Calculated properties

| compound | symmetry | theory | result |
|---|---|---|---|
| YScAgAu | P4mm | r²SCAN | unscreened plasma energy of the conduction electrons 4.69 eV; smallest principal Drude plasma energy ħω_p 3.74 eV; lowest plasmon frequency 11.42 eV; plasmonic quality factor −ε1/ε2 at 633 nm 0.55; solar absorptivity of the opaque material 40 %; daylight transmittance of a 10 nm film 53 % |
| Hf4AuC2Sb | P-6m2 | r²SCAN | unscreened plasma energy of the conduction electrons 3.89 eV; smallest principal Drude plasma energy ħω_p 3.12 eV; lowest plasmon frequency 17.66 eV; plasmonic quality factor −ε1/ε2 at 633 nm 0.30; solar absorptivity of the opaque material 41 %; daylight transmittance of a 10 nm film 33 % |
| Zr4AsTe5 | C2/m | r2SCAN+rVV10 | unscreened plasma energy of the conduction electrons 2.37 eV; smallest principal Drude plasma energy ħω_p 1.23 eV; lowest plasmon frequency 17.50 eV; plasmonic quality factor −ε1/ε2 at 633 nm 0.03; solar absorptivity of the opaque material 55 %; daylight transmittance of a 10 nm film 40 % |
| ZrTiTa2 | F-43m | r²SCAN | unscreened plasma energy of the conduction electrons 5.75 eV; lowest plasmon frequency 13.12 eV; plasmonic quality factor −ε1/ε2 at 633 nm 0.35; solar absorptivity of the opaque material 38 %; daylight transmittance of a 10 nm film 39 %; average interband ε₂ between 800 and 2500 nm 35 |
| ZrNbPt4 | C2/m | r²SCAN | unscreened plasma energy of the conduction electrons 4.47 eV; smallest principal Drude plasma energy ħω_p 4.02 eV; lowest plasmon frequency 12.13 eV; solar absorptivity of the opaque material 50 %; daylight transmittance of a 10 nm film 21 %; width of the energy range where the principal components of Re ε differ in sign 0.00 eV |
| BaPt3GeSb | Cmcm | r²SCAN | unscreened plasma energy of the conduction electrons 3.23 eV; smallest principal Drude plasma energy ħω_p 2.81 eV; lowest plasmon frequency 9.91 eV; solar absorptivity of the opaque material 52 %; daylight transmittance of a 10 nm film 28 %; width of the energy range where the principal components of Re ε differ in sign 0.00 eV |
| Sc2Ni3Ga | P63/mmc | r²SCAN | unscreened plasma energy of the conduction electrons 3.45 eV; smallest principal Drude plasma energy ħω_p 2.81 eV; lowest plasmon frequency 14.45 eV; plasmonic quality factor −ε1/ε2 at 633 nm 0.34; solar absorptivity of the opaque material 38 %; daylight transmittance of a 10 nm film 23 % |
| Ca3Pt4Si2 | C2/m | r²SCAN | unscreened plasma energy of the conduction electrons 3.93 eV; smallest principal Drude plasma energy ħω_p 2.07 eV; lowest plasmon frequency 13.05 eV; plasmonic quality factor −ε1/ε2 at 633 nm 0.43; solar absorptivity of the opaque material 39 %; daylight transmittance of a 10 nm film 36 % |
| CaNi2Si2 | P4/nmm | r²SCAN | unscreened plasma energy of the conduction electrons 5.11 eV; smallest principal Drude plasma energy ħω_p 3.66 eV; lowest plasmon frequency 16.58 eV; plasmonic quality factor −ε1/ε2 at 633 nm 0.56; solar absorptivity of the opaque material 35 %; daylight transmittance of a 10 nm film 39 % |
| Ta2PdAl3 | P63/mmc | r²SCAN | unscreened plasma energy of the conduction electrons 3.06 eV; smallest principal Drude plasma energy ħω_p 2.43 eV; lowest plasmon frequency 19.93 eV; solar absorptivity of the opaque material 44 %; daylight transmittance of a 10 nm film 23 %; width of the energy range where the principal components of Re ε differ in sign 0.00 eV |
| AgSeF6 | Fm-3m | r²SCAN | unscreened plasma energy of the conduction electrons 2.68 eV; lowest plasmon frequency 1.11 eV; interband threshold energy Eib 1.17 eV; spectral width of the transmission window above the plasmon 0.07 eV; plasmonic quality factor −ε1/ε2 at 633 nm 4.4; solar absorptivity of the opaque material 60 % |
| WNiPt2 | Pmmm | r²SCAN | unscreened plasma energy of the conduction electrons 6.08 eV; smallest principal Drude plasma energy ħω_p 5.15 eV; plasmonic quality factor −ε1/ε2 at 633 nm 0.01; solar absorptivity of the opaque material 34 %; daylight transmittance of a 10 nm film 11 %; width of the energy range where the principal components of Re ε differ in sign 0.00 eV |